Within optB88-vdW, NaLaTi2O6 (space group P4/mmm) (remark: doubtful) is found to have a m_e* of 0.62 m₀.
Within PBE+D3(BJ), kochkarite (PbBi4Te7) (-1.5% isotropic strain within the (0001) plane) is found to have a m_e* of 0.11 m₀. In the lab, PbBi4Te7 (P-3m1) shows an electron mass of 0.29 m_e (strongly degenerate n-type, plasma edge reflectivity).
Within PBEsol, Y2GeSiO7 (space group C2/m, No. 12) ([100] axis strained by -3%, remaining dimensions unchanged) is found to have a m_e* of 0.48 m₀.
In2GaP3 (space group Cm) (-0.5% biaxial strain in the (001) plane) was studied in GLLB-SC, where its m_e* equals 0.12 m₀.
Within MS2, InAgTi2O6 (space group I-42m, No. 121) is found to have a m_e* of 0.37 m₀.
rutile TiO2 (-3% equibiaxial strain in (001), other strain components zero) was studied in GFN1-xTB (tight binding), where its m_e* equals 1.01 m₀. In experiments on unstrained TiO2 (anatase, I41/amd), the electron mass is 1 m_e (smallest effective mass, slightly oxygen-deficient).
CsCdI2Br (space group C2, No. 5) was studied in LDA, where its m_e* equals 0.37 m₀.
Within PBE, ZnSnO3 (space group R3c) (-0.75% uniaxial strain along [0001]) is found to have a m_e* of 0.17 m₀.
Within rev-vdW-DF2, W2S3Te (space group P3m1) (-0.5% uniaxial strain along [1-100]) is found to have a m_e* of 0.44 m₀.
Ca2BiTaO6 (space group Pmm2, No. 25) was studied in mBJ (remark: doubtful), where its m_e* equals 3.04 m₀.
YAH (YAlO3) was studied in r²SCAN, where its m_e* equals 0.42 m₀.
MgO (space group P6_3mc, No. 186) was studied in LAK, where its m_e* equals 0.36 m₀.
Within PBE, B3AlN2P2 (space group P3m1, No. 156) is found to have a m_e* of 0.30 m₀.
Within LDA, Pb3HgS4 (space group R-3m, No. 166) (remark: doubtful) is found to have a m_e* of 0.16 m₀.
Cd2ZnCl6 (space group P-3m1) was studied in r2SCAN+D3(BJ), where its m_e* equals 0.38 m₀.
Li2MnF6 (space group P4_2/mnm, No. 136) (-2.4% isotropic strain within the (001) plane) was studied in r2SCAN+rVV10 (remark: doubtful), where its m_e* equals 3.23 m₀.
Na3LiNb4O12 (space group C2, No. 5) (-1.5% isotropic strain within the (001) plane) was studied in PBEsol (remark: doubtful), where its m_e* equals 3.20 m₀.
Within LDA, Zn7S2Se5 (space group R3m, No. 160) is found to have a m_e* of 0.11 m₀.
K2TaNbO6 (space group Pmm2, No. 25) was studied in WC, where its m_e* equals 0.40 m₀.
Na2InScF6 (space group Fm-3m) was studied in vdW-DF-C09, where its m_e* equals 0.80 m₀.
WSi2O6 (space group C222, No. 21) was studied in r²SCAN, where its m_e* equals 1.40 m₀.
Ga3ScAl2N6 (space group P31m, No. 157) (+1% equibiaxial strain in (0001), other strain components zero) was studied in PBEsol, where its m_e* equals 0.23 m₀.
AlPO4 (space group I-4, No. 82) (-1.5% isotropic strain within the (001) plane) was studied in optB88-vdW, where its m_e* equals 0.56 m₀.
ZnGeO2 (space group Cmc2_1, No. 36) was studied in PBE, where its m_e* equals 0.36 m₀.
BaSrTi2O6 (space group Cm, No. 8) (+5.4% shear deformation between [100] and [010]) was studied in PBE, where its m_e* equals 0.78 m₀.
Within PBE, Ga2Al3As5 (space group I-4m2) (at 6 GPa) (remark: doubtful) is found to have a m_e* of 0.34 m₀.
Within LAK, Ba2BiTaO6 (space group Pmm2) is found to have a m_e* of 1.40 m₀.
ScNbO4 (space group P-4m2, No. 115) (at 2 GPa) was studied in LDA (remark: doubtful), where its m_e* equals 0.57 m₀.
2H-GaP (-1.5% isotropic strain within the (0001) plane) was studied in PBEsol, where its m_e* equals 0.31 m₀. As measured, GaP (F-43m) has an electron mass of 0.25 m_e (n-type, cyclotron mass, B along [100], pulsed-field cyclotron resonance).
Within LAK, ScTiTaO6 (space group P42nm) (on the lattice of AlTiTaO6) is found to have a m_e* of 2.02 m₀.
Within LDA, GeO (space group P4/nmm) is found to have a m_e* of 0.28 m₀.
CsCdF2I (space group Pmmm) (+1% biaxial strain in the (001) plane) was studied in PBE, where its m_e* equals 0.37 m₀.